Calculated properties

Compound  Space group  Method  ΔE<sub>f</sub> [eV atom⁻¹]
cubic NaWO<sub>3</sub>  -  DFT-r2SCAN  -2.29
SnBi<sub>2</sub>Po<sub>2</sub>Te<sub>2</sub>  No. 166  r2SCAN+rVV10  -0.24